Computed values

According to r2SCAN meta-GGA, an O atom (bonded to 1 In and 2 Ga; 3.15 Å from the defect) at an O vacancy (charge +2; the missing O was bonded to 1 In, 1 Ga and 1 Zn; nearest metals Zn at 2.1 Å, Ga at 2.4 Å, In at 2.5 Å, In at 3.0 Å and Zn at 3.0 Å) in amorphous 4:2:3 indium-gallium-zinc oxide (remark: such values missed their lab check; a learned potential made the glass; the sign means little, as η is near 1) has a ¹⁷O NMR quadrupolar coupling parameter C_Q of 3.69 MHz and an asymmetry parameter of the nuclear quadrupole interaction of 0.92.
According to CCSD(T)//PBE0-D3(BJ), the gas-phase reaction AlCl2(OtBu) → AlCl2(OH) + Me2C=CH2 (remark: not checked against measurements) has a ΔH_rxn at 298 K of 58.7 kJ mol⁻¹.
According to r2SCAN meta-GGA, wurtzite AlN with 25% Sb on the cation sublattice (cell and ions relaxed to zero stress, one Al₃₆Sb₁₂N₄₈ SQS cell, single ferroelectric domain) (remark: not checked against measurements) has an elastic constant C11 of 253 GPa, an elastic constant C12 of 108 GPa, an elastic constant C13 of 101 GPa, an elastic constant C33 of 299 GPa and an elastic constant C44 of 85 GPa.
According to LAK ΔSCF on r²SCAN geometries, an In atom (neighbours O at 2.07, 2.12, 2.21, 2.23, 2.24 and 2.40 Å; nearest metal Ga at 3.03 Å; 2.66 Å from the defect) at interstitial H (charge +1; as a hydroxyl; nearest metals In at 2.7 Å, Ga at 2.9 Å, In at 2.9 Å, Ga at 3.2 Å and Ga at 3.3 Å) in amorphous In-Ga-Zn oxide (In:Ga:Zn = 1:2:1) (remark: not checked against measurements; a learned potential made the glass; includes a lasting rearrangement of the glass; without the cell's charged background, about 0.2 eV higher per unit of positive charge) has an In 3d XPS binding energy shift vs. the mean over In atoms in the defect-free film of 0.08 eV.
According to collision theory for hard spheres 5 Å across, the gas-phase protolysis Al(CH3CH(CH3)O)(CH3)2 + HI → Al(CH3)2I + CH3CH(CH3)OH (remark: not checked against measurements; no saddle was found, and the real rate may be far lower) has an upper bound on log10(k∞/cm³ molecule⁻¹ s⁻¹) at 100 °C of -9.5, an upper bound on log10(k∞/cm³ molecule⁻¹ s⁻¹) at 200 °C of -9.5, an upper bound on log10(k∞/cm³ molecule⁻¹ s⁻¹) at 300 °C of -9.5 and an upper bound on log10(k∞/cm³ molecule⁻¹ s⁻¹) at 400 °C of -9.4.
According to GGA-PBEsol, the band of the symmetric C-H stretch of CH3 bonded to N (3 modes per cell) at the reacting site after the step O-H* + Hf(NEtMe)4 → O-Hf(NEtMe)3* + HNEtMe on (OH + H)/Si(100)-(2×1) with one pair on every dimer and all pairs oriented alike along the row (cell area 1.2 nm²) (remark: not checked against measurements; the product may have lower forms) has a surface-normal component of the infrared intensity per cell of 20 km/mol.
According to optB88-vdW//rev-vdW-DF2, the dissociation of adsorbed Nb(CH₃O)₄ into adsorbed Nb(CH₃O)₃ and CH₃O on the Si-terminated NbSi₂(10-12) surface (remark: this method puts whole depositions too far uphill) has a reaction energy E_rxn, non-interacting separate adsorbates of -0.41 eV.
According to r²SCAN+rVV10, the reaction O-W(NtBu)2(NMe2)* + H2O → O-W(NtBu)2(OH)* + HNMe2 (co-reactant's ligand exchange; following O-H* + W(NtBu)2(NMe2)2 → O-W(NtBu)2(NMe2)* + HNMe2; the grafted W is bonded to one O and one OH of the surface) on a-InGaZnO₄ surface, OH coverage 6.9 nm⁻² (1.16 nm² surface cell) (remark: one patch of a glass that a learned potential made) has a Bader charge on the reacting W atom in the transition state of 2.73 e, a Bader charge on the reacting N atom in the transition state of -1.22 e, a Bader charge on the reacting O atom in the transition state of -1.20 e and a Bader charge on the reacting H atom in the transition state of 0.58 e.
According to r2SCAN meta-GGA, zirconium at the hafnium position paired with carbon at the oxygen position in monoclinic HfO₂ (charge +4, at a 3-fold site of O, C1 symmetry, local vibrational mode: the 2nd highest of 3, mainly a stretch of O-C) (remark: its lab check passed, but had no case like this) has a Δω_harm (¹²C→¹³C at defect C) of -30.8 cm⁻¹ and a ¹⁶O → ¹⁸O isotope shift of the harmonic frequency for an O atom 1.32 Å from the defect C atom of -17.6 cm⁻¹.
According to transition-state theory with Eckart tunneling on PBE0-D3(BJ)//ωB97X-D3(BJ), the gas-phase ligand substitution of WCl₆ with SiH₃N(CH₃)₂, giving W(N(CH₃)₂)Cl₅ and releasing SiH₃Cl (remark: not checked against measurements; part of the path wasn't followed, so the barrier may be higher) has a log10 k_HPL at 100 °C (k in cm³/molecule/s) of -30.2, a log10 k_HPL at 200 °C (k in cm³/molecule/s) of -27.2, a log10 k_HPL at 300 °C (k in cm³/molecule/s) of -25.3 and a log10 k_HPL at 400 °C (k in cm³/molecule/s) of -23.8.
At the CCSD(T)//ωB97X-D3(BJ) level, gaseous YH2(OH) (name: dihydrido(hydroxo)yttrium) (remark: not checked against measurements) shows a vertical ionization potential of 9.15 eV, an IP_ad (cation rearranges during geometry optimization) of 7.10 eV, a vertical electron affinity (VEA) of 0.35 eV, an adiabatic electron affinity of 0.70 eV and a vertical photodetachment energy of the anion of 0.86 eV.
At the transition-state theory on r²SCAN-D4//PBE0-D3(BJ) level, the gas-phase reaction SbH2Et → SbH + C2H6 (remark: not checked against measurements; the products need a change of spin) shows a log10 of the high-pressure-limit rate constant in s⁻¹ at 200 °C of -5.4, a log10 of the high-pressure-limit rate constant in s⁻¹ at 300 °C of -2.1 and a log10 of the high-pressure-limit rate constant in s⁻¹ at 400 °C of 0.3.
According to rev-vdW-DF2, As-substituted hexagonal MoSi₂(10-11) (one Mo site, 4.6 Å below the Si-terminated surface) has a z(As) − z(top atoms of clean surface) of -4.25 Å, a deviation of the arsenic atom from the regular lattice position of 0.60 Å, a distance between As and the closest Si atom of 2.49 Å, a distance between As and the closest Mo atom of 2.74 Å, an AIM atomic charge q_As of -0.40 e and a maximum host-atom displacement of 0.36 Å.
At the ωB97X-D3(BJ) level, the gas-phase reaction MoO2Br2 + C6H5OH → MoO(OC6H5)(OH)Br2 (second reactant: a molecular model of a phenolic hydroxyl; surface modeled: an oxidised carbon mask, or a resist) shows a Mo partial charge in the first reactant (Hirshfeld scheme) of 0.83 e, a length of the reacting H–O bond in the second reactant of 0.96 Å and a H–O Mayer bond order in the second reactant (reacting bond) of 0.96.
At the r²SCAN-D4/SMD//B3LYP-D4 level, the aqueous cleavage of the Ge-Si bond of GeH(SiH3)(OH)-SiH3 (a cluster model of SiGe) by F⁻ (3 further explicit waters, etchant at 1 mol/L, direct path with no adduct) (remark: this method missed its lab check; ωB97M-V's barriers for Ge and SiGe are far above those from measured etch rates) shows a Gibbs energy of activation at 25 °C taken as the largest increase from the reactants or any preceding minimum of 134.8 kJ mol⁻¹ and a per-bond log10 TST rate (rate in s⁻¹) for 1 M etchant at T = 25 °C of -10.8.
At the RPBE//rev-vdW-DF2 level, surface decomposition of AlCl₃* to AlCl₂* + Cl* on the Al termination of RuAl(100) (remark: this method puts whole depositions too far uphill) shows a reaction energy E_rxn, non-interacting separate adsorbates of 0.34 eV.
According to ωB97M-V//ωB97X-D3(BJ), Br loss from CoClBr⁺ to give CoCl⁺ in the gas phase (remark: not checked against measurements) has a ΔE_diss(0 K) of 1.64 eV.
According to GGA-PBEsol, rutile-type TiO₂ with 1 substitutional Mg on the Ti sublattice and 1 vacancy on the O sublattice per 8-formula-unit cell (minimum-energy arrangement among those tried, (110) film, biaxial in-plane strain = +2%, P1, ideal rutile coordinate system with a ≤ b) (remark: not checked against measurements; for one orientation of the dopants; undoped rutile TiO2 comes out much too soft; includes local shifts around the defects) has a mean Ti polar displacement along the a axis of 0.037 Å, an average b-axis polar displacement of titanium atoms of 0.051 Å and a mean polar off-centring of titanium along the c axis of 0.066 Å.
According to transition-state theory on optB88-vdW//r²SCAN+rVV10, bis(ethylbenzene)molybdenum adsorbed on a full inhibitor layer of acetylacetone (enol) (bound by Hacac → C5H7O2* + ½ H2; 2.7 per nm²), less one molecule per cell, on bare W(110) (1.48 nm² cell) (remark: not checked against measurements; with estimated vibrations) has an Arrhenius Ea for molecular desorption at 250 °C of 1.08 eV, a log10(k_des/s⁻¹) for molecular desorption at 150 °C of 6.9, a log10(k_des/s⁻¹) for molecular desorption at 250 °C of 9.5 and a log10(k_des/s⁻¹) for molecular desorption at 350 °C of 11.1.
According to r2SCAN meta-GGA, Ag on Si's site in alpha-Si3N4 (space group P31c) (on the 6c site with 4 N neighbours at a mean 1.74 Å) has a minimum Ag–N interatomic distance in charge state -2 of 2.04 Å, a distance of the Ag atom from the lattice site, charge -2 of 0.25 Å, a minimum Ag–N interatomic distance in charge state -3 of 2.08 Å and a distance of the Ag atom from the lattice site, charge -3 of 0.69 Å.
At the r2SCAN meta-GGA level, interstitial F in amorphous In-Ga-Zn oxide (In:Ga:Zn = 4:1:1) (at a site where it rests at charge -1 as a fluoride ion, with F bonded to In at 2.19 Å, In at 2.25 Å, Fermi level at the conduction band minimum, against ½F2) (remark: a learned potential made the glass; not checked against measurements; one site in one model; includes a lasting rearrangement of the glass) shows a defect formation energy, q = -1 of -2.79 eV.
At the HSE06-D3(BJ) on r²SCAN+rVV10 geometries level, an antiparallel bilayer of MoSe2 on WSe2 midway between AbA BaB and AbA CbC stacking (sites labeled bottom to top, uppercase for anions and lowercase for cations, strained to the same lattice parameter) (remark: not checked against measurements; sensitive to the layer spacing, which this method didn't relax) shows a ΔE relative to AbA BaB stacking of 40.83 meV per unit cell.
At the detailed balance with unit sticking on optB88-vdW//rev-vdW-DF2 level, CH3NC(CH3)NCH2 adsorbed on Ru(10-11) (remark: the same calculation in rev-vdW-DF2 missed its lab check on binding energies) shows a common logarithm of the desorption rate coefficient k_des in s⁻¹ at 200 °C of -20.0, a common logarithm of the desorption rate coefficient k_des in s⁻¹ at 300 °C of -13.3 and a common logarithm of the desorption rate coefficient k_des in s⁻¹ at 400 °C of -8.5.
According to DFT-LDA, zinc blende GaN with Ca on 25% of the cation sites and Ta on 12.5% of the cation sites (stress-free, one quasi-random Ga30Ca12Ta6N48 cell) (remark: not checked against measurements) has an energy difference from the wurtzite phase, E − E_wurtzite of 40.7 meV per formula unit.
At the ωB97M-V/SMD//B3LYP-D4 level, the F⁻-assisted hydrolysis of the Si–Si bond in the silicon cluster model Si(SiH₃)F₂-SiH₃ in aqueous solution (3 additional explicit H₂O, etchant at 1 mol L⁻¹, alternative pathway (associative) rather than the lowest found) (remark: this method missed its lab check) shows a Gibbs energy of activation at 25 °C taken as the largest increase from the reactants or any preceding minimum of 70.6 kJ mol⁻¹.
According to r²SCAN+rVV10, non-polar orthorhombic Hf₀.₅Zr₀.₅O₂ (space group Pbcn) co-doped with 12.5 cat.% Sc and 12.5 cat.% Nb (stress-free, Hf₁₂Zr₁₂Sc₄Nb₄O₆₄ SQS supercell, one configuration) has an ECN(Sc) of 5.8, an average bond distance of Sc to its bonded neighbors of 2.106 Å, an ECN(Hf) of 5.8, an average bond distance of Hf to its bonded neighbors of 2.077 Å, an ECN(Zr) of 5.8 and an average bond distance of Zr to its bonded neighbors of 2.091 Å.
According to r²SCAN+rVV10//rev-vdW-DF2, AlCl2 adsorbed on Al/Ir-terminated IrAl(110) (remark: the same calculation in rev-vdW-DF2 missed its lab check) has a formation energy referenced to solid Al and gas-phase HCl and H₂ of -4.31 eV.
According to DFT-LDA, an AbA BcB-stacked MoSe₂ bilayer at 0° twist (stacking listed bottom to top, anions in uppercase, under an out-of-plane electric field D/ε0, positive pointing up, fixed atomic positions, step = top minus bottom vacuum potential, excluding the drop of the applied field itself) (remark: not checked against measurements) has a potential step at an applied field of -2 V/nm of -2321.3 mV, a potential step at an applied field of -1 V/nm of -1195.6 mV, a potential step at an applied field of -0.4 V/nm of -520.2 mV, a potential step at an applied field of 0 V/nm of -69.8 mV, a potential step at an applied field of 0.4 V/nm of 380.6 mV and a potential step at an applied field of 1 V/nm of 1055.8 mV.
According to RPBE//r²SCAN+rVV10, the reaction Hf(HCOO)* + HCOOH(g) → Hf(HCOO)2* + H* (on O) at a top Hf atom (originally bonded to 6 O) on bare m-HfO₂(-111) surface (1.31 nm² surface cell) (remark: not checked against measurements; a state may be metastable) has a reaction energy of ligand uptake of -0.51 eV.
At the harmonic transition-state theory on rev-vdW-DF2 level, CHCHC* → CHC* + CH* on Si-terminated PtSi(011) (b < a < c) (remark: this method missed its lab check on barriers; the surface itself rearranges) shows a common logarithm of the rate constant of the back reaction in s⁻¹ per site, at 300 °C and unit coverages of 1.0.
According to PBE0-D3(BJ), the gas-phase reaction Ir(C2H4)2Cp → Ir(C2H4)2 + Cp (remark: not checked against measurements) has a ΔrH(298 K) of 353.3 kJ mol⁻¹ and a ΔrS(298 K, 1 bar) of 196 J/(mol K).
According to PBEsol ΔSCF on r²SCAN+rVV10 geometries, a Si atom (in H7NSi3; bonded to 2 H and N, and to Si and Ni of the surface) of reacted trisilylamine (split into H7NSi3 (on Ni and Si), H (on Si) and H (on Ni)) on bare NiSi(010), in the setting Pnma, whose b is the shortest axis (coverage 0.89 per nm²) (remark: its lab check passed, but had no case like this; the thin slab distorts; the surface is metastable, as it has a lower form; other products may be lower) has a Si 2p3/2 core-level binding energy (CLBE, Fermi-level reference, aligned to one measured peak) of 100.66 eV and a XPS chemical shift of Si 2p3/2 from the substrate component of 0.90 eV.